Computed values

formula, case, theory, remark, result
antipolar orthorhombic (Pbca) Hf0.5Zr0.5O2 with Ce on 6.25% of the cation sites, "clamped to the polar phase's (001) plane at +2% biaxial strain, in its own lowest orientation, one quasi-random Hf15Zr15Ce2O64 cell", r2SCAN+rVV10, -, average effective coordination number of Ce 6.8; mean bond length at Ce sites 2.277 angstrom; average effective coordination number of Hf 6.8; mean bond length at Hf sites 2.152 angstrom; average effective coordination number of Zr 6.8; mean bond length at Zr sites 2.165 angstrom
"cerium-doped ZrO2 in the polar Pca2_1 phase, Ce on 6.25% of cation sites", "in-plane lattice fixed to the polar phase's (111) plane at -3% biaxial strain, most stable orientation of this phase, one Zr30Ce2O64 special quasirandom structure", r2SCAN+rVV10, -, average effective coordination number of Ce 6.8; mean bond length at Ce sites 2.249 angstrom; average effective coordination number of Zr 6.7; mean bond length at Zr sites 2.126 angstrom; average effective coordination number of O 3.4; mean bond length at O sites 2.131 angstrom
"Ce-substituted HfO2 (monoclinic, P21/c) with a Ce cation fraction of 6.25%", "in-plane lattice fixed to the polar phase's (111) plane at -2% biaxial strain, most stable orientation of this phase, one Hf30Ce2O64 special quasirandom structure", r2SCAN+rVV10, the monoclinic phase is strongly distorted, average effective coordination number of Ce 6.4; mean bond length at Ce sites 2.246 angstrom; average effective coordination number of Hf 6.4; mean bond length at Hf sites 2.111 angstrom; average effective coordination number of O 3.2; mean bond length at O sites 2.121 angstrom